Q: What does ωB97M-V//ωB97X-D3(BJ) give for the gas-phase dissociation CrO2(OH)2⁻ → CrO2(OH) + OH⁻ (remark: not checked against measurements; unsure, as CCSD(T) disagrees; the double hybrid and the other functionals disagree)?
A: The D(0 K) is 4.47 eV.

Task: estimate the ωB97M-V//ωB97X-D3(BJ) result for the gas-phase dissociation GeMe2Cl2⁻ → GeMeCl2 + CH3⁻ (remark: not checked against measurements).
Answer: D(0 K) 3.97 eV

Q: What does ωB97M-V//ωB97X-D3(BJ) give for the gas-phase dissociation GeH2(NHMe2)⁺ → GeH(NHMe2)⁺ + H (remark: not checked against measurements)?
A: The D(0 K) is 1.94 eV.

Task: estimate the ωB97M-V//ωB97X-D3(BJ) result for the gas-phase dissociation SnCl4(OMe2)⁻ (in loosely held pieces) → SnCl3(OMe2) + Cl⁻ (remark: not checked against measurements).
Answer: D(0 K) 2.17 eV

Task: estimate the ωB97M-V//ωB97X-D3(BJ) result for the gas-phase dissociation MgCpBr⁻ → MgCp⁻ + Br (remark: not checked against measurements).
Answer: D(0 K) 3.54 eV

Task: estimate the ωB97M-V//ωB97X-D3(BJ) result for Ir(CO)⁻(g) → Ir⁻(g) + CO(g) (remark: not checked against measurements; unsure, as CCSD(T) disagrees; includes a large, rough spin-orbit shift).
Answer: D(0 K) 1.98 eV

Task: estimate the ωB97M-V//ωB97X-D3(BJ) result for the gas-phase dissociation MeCH=NH⁺ → CH3CHN⁺ (rearranged) + H (parent molecule: ethanimine) (remark: not checked against measurements).
Answer: D(0 K) 0.82 eV

Q: What does ωB97M-V//ωB97X-D3(BJ) give for the gas-phase dissociation AlH(NH2)⁺ → Al(NH2) + H⁺ (remark: not checked against measurements)?
A: The D(0 K) is 8.35 eV.